{"formula": "PbSbO2F", "sg": "P21/m", "xc": "DFT (PBEsol)", "modulus of rigidity (Hill average) [GPa]": 16.21, "Young's modulus (Voigt–Reuss–Hill average) [GPa]": 41.97, "polycrystalline Poisson's ratio ν (Hill average)": 0.294, "longitudinal wave velocity of the polycrystalline aggregate [km s⁻¹]": 2.824, "polycrystalline shear wave velocity [km s⁻¹]": 1.524}
{"formula": "monoclinic AgAsKRb", "sg": "#11", "xc": "PET-MAD-S 1.6 (machine-learned potential)", "modulus of rigidity (Hill average) [GPa]": 11.50, "Young's modulus (Voigt–Reuss–Hill average) [GPa]": 29.41, "frequency of the highest optical mode at Γ in the computed cell [1/cm]": 218.3, "polycrystalline Poisson's ratio ν (Hill average)": 0.279, "longitudinal wave velocity of the polycrystalline aggregate [km s⁻¹]": 3.034, "polycrystalline shear wave velocity [km s⁻¹]": 1.680}
{"formula": "Ni3Al2Si", "sg": "P4/mmm", "xc": "SevenNet-0 (machine-learned potential)", "modulus of rigidity (Hill average) [GPa]": 32.86, "Young's modulus (Voigt–Reuss–Hill average) [GPa]": 93.09, "stiffness matrix element C11 [GPa]": 207.5, "stiffness matrix element C12 [GPa]": 194.6, "stiffness matrix element C13 [GPa]": 175.6, "stiffness matrix element C33 [GPa]": 186.7}
{"formula": "SrZn2Ag3", "sg": "P6/mmm", "xc": "MACE-MPA-0 (machine-learned potential)", "modulus of rigidity (Hill average) [GPa]": 23.53, "Young's modulus (Voigt–Reuss–Hill average) [GPa]": 61.21, "stiffness matrix element C11 [GPa]": 77.53, "stiffness matrix element C12 [GPa]": 31.34, "stiffness matrix element C13 [GPa]": 39.39, "stiffness matrix element C33 [GPa]": 89.07}
{"formula": "PtNiCu2", "sg": "I4/mmm", "xc": "PET-OMat-S (machine-learned potential)", "modulus of rigidity (Hill average) [GPa]": 55.70, "Young's modulus (Voigt–Reuss–Hill average) [GPa]": 151.4, "total-energy difference E − E_P4/mmm [meV atom⁻¹]": 5.09, "polycrystalline Poisson's ratio ν (Hill average)": 0.359, "longitudinal wave velocity of the polycrystalline aggregate [km s⁻¹]": 4.489, "polycrystalline shear wave velocity [km s⁻¹]": 2.106}
{"formula": "trigonal As₄Mg₅Sr", "sg": "#164", "xc": "PET-OMAD-S (machine-learned potential)", "modulus of rigidity (Hill average) [GPa]": 28.05, "Young's modulus (Voigt–Reuss–Hill average) [GPa]": 71.15, "stiffness matrix element C11 [GPa]": 93.39, "stiffness matrix element C12 [GPa]": 42.69, "stiffness matrix element C13 [GPa]": 26.99, "stiffness matrix element C33 [GPa]": 83.42}
{"formula": "hexagonal Ag₃Al₅", "sg": "#187", "xc": "EAM (force field)", "modulus of rigidity (Hill average) [GPa]": 29.15, "Young's modulus (Voigt–Reuss–Hill average) [GPa]": 79.78, "stiffness matrix element C11 [GPa]": 158.0, "stiffness matrix element C12 [GPa]": 88.84, "stiffness matrix element C13 [GPa]": 65.39, "stiffness matrix element C33 [GPa]": 156.4}
{"formula": "cubic ordered Cs₀.₇₅Li₀.₂₅Br", "sg": "#221", "xc": "DFT (LDA)", "modulus of rigidity (Hill average) [GPa]": 6.92, "Young's modulus (Voigt–Reuss–Hill average) [GPa]": 18.33, "frequency of the highest optical mode at Γ in the computed cell [1/cm]": 109.9, "polycrystalline Poisson's ratio ν (Hill average)": 0.325, "longitudinal wave velocity of the polycrystalline aggregate [km s⁻¹]": 2.664, "polycrystalline shear wave velocity [km s⁻¹]": 1.357}
{"formula": "monoclinic ordered In₂S₂Te₀.₅Se₀.₅", "sg": "#12", "xc": "PET-MAD-S 1.6 (machine-learned potential)", "modulus of rigidity (Hill average) [GPa]": 25.77, "Young's modulus (Voigt–Reuss–Hill average) [GPa]": 65.52, "polycrystalline Poisson's ratio ν (Hill average)": 0.271, "longitudinal wave velocity of the polycrystalline aggregate [km s⁻¹]": 4.018, "polycrystalline shear wave velocity [km s⁻¹]": 2.251, "Debye temperature Θ_D from the average sound velocity [K]": 252.0}
{"formula": "rhombohedral Al₂CO", "sg": "#166", "xc": "PET-OMAD-S+D3(BJ) (machine-learned potential)", "modulus of rigidity (Hill average) [GPa]": 132.5, "Young's modulus (Voigt–Reuss–Hill average) [GPa]": 325.5, "stiffness matrix element C11 [GPa]": 399.8, "stiffness matrix element C12 [GPa]": 107.2, "stiffness matrix element C13 [GPa]": 90.06, "stiffness matrix element C33 [GPa]": 425.4}
{"formula": "orthorhombic ordered CsK₀.₅Rb₀.₅Se₀.₇₅S₀.₂₅", "sg": "#42", "xc": "DFT (PBEsol)", "modulus of rigidity (Hill average) [GPa]": 5.48, "Young's modulus (Voigt–Reuss–Hill average) [GPa]": 14.68, "frequency of the highest optical mode at Γ in the computed cell [1/cm]": 149.2, "energy relative to the composition-weighted average of Cs₂KRbS₂ and Cs₂KRbSe₂ in their P4̄m2 forms [meV atom⁻¹]": 1.562, "polycrystalline Poisson's ratio ν (Hill average)": 0.339, "longitudinal wave velocity of the polycrystalline aggregate [km s⁻¹]": 2.575}
{"formula": "GaAl4P5", "sg": "I-4", "xc": "GFN1-xTB (tight binding)", "modulus of rigidity (Hill average) [GPa]": 36.90, "Young's modulus (Voigt–Reuss–Hill average) [GPa]": 93.12, "stiffness matrix element C11 [GPa]": 107.1, "stiffness matrix element C12 [GPa]": 40.45, "stiffness matrix element C13 [GPa]": 48.05, "stiffness matrix element C33 [GPa]": 98.96}
{"formula": "orthorhombic AlBGa₃P₅", "sg": "#44", "xc": "PET-MAD-S 1.6 (machine-learned potential)", "modulus of rigidity (Hill average) [GPa]": 61.53, "Young's modulus (Voigt–Reuss–Hill average) [GPa]": 150.9, "polycrystalline Poisson's ratio ν (Hill average)": 0.226, "empirically predicted hardness H_V [GPa]": 9.291, "longitudinal wave velocity of the polycrystalline aggregate [km s⁻¹]": 6.925, "polycrystalline shear wave velocity [km s⁻¹]": 4.121}
{"formula": "Na2MgHfTe4", "sg": "P2/m", "xc": "PET-OMAD-S (machine-learned potential)", "modulus of rigidity (Hill average) [GPa]": 17.76, "Young's modulus (Voigt–Reuss–Hill average) [GPa]": 44.77, "polycrystalline Poisson's ratio ν (Hill average)": 0.260, "longitudinal wave velocity of the polycrystalline aggregate [km s⁻¹]": 3.126, "polycrystalline shear wave velocity [km s⁻¹]": 1.779, "Debye temperature Θ_D from the average sound velocity [K]": 193.7}
{"formula": "monoclinic Al₂Ge₂O₇", "sg": "#12", "xc": "SevenNet-0 (machine-learned potential)", "modulus of rigidity (Hill average) [GPa]": 56.57, "Young's modulus (Voigt–Reuss–Hill average) [GPa]": 152.5, "polycrystalline Poisson's ratio ν (Hill average)": 0.348, "longitudinal wave velocity of the polycrystalline aggregate [km s⁻¹]": 7.548, "polycrystalline shear wave velocity [km s⁻¹]": 3.647, "Debye temperature Θ_D from the average sound velocity [K]": 548.0}
{"formula": "CdInBiTe", "sg": "R3m", "xc": "PET-OMat-S (machine-learned potential)", "modulus of rigidity (Hill average) [GPa]": 13.72, "Young's modulus (Voigt–Reuss–Hill average) [GPa]": 35.81, "stiffness matrix element C11 [GPa]": 52.19, "stiffness matrix element C12 [GPa]": 21.64, "stiffness matrix element C13 [GPa]": 17.82, "stiffness matrix element C33 [GPa]": 56.58}